Computed values

Q: What does r2SCAN give for Nb4Ti2C3Sb3 in C2/c, monoclinic?
A: The number of 5s electrons per antimony atom in filled states is 1.6, the occupied Sb 5s band center relative to the Fermi level is -10.16 eV, the number of 5p electrons per antimony atom in filled states is 3.5 and the occupied Sb 5p band center relative to the Fermi level is -3.79 eV.

Q: What does r2SCAN give for Al2Ni6Ho3 in Im-3m, cubic?
A: The ε2^inter(0.5 eV) is 90, the ε2^inter(0.75 eV) is 64, the ε2^inter(1 eV) is 35, the ε2^inter(1.25 eV) is 25, the ε2^inter(1.5 eV) is 25 and the ε2^inter(2 eV) is 30.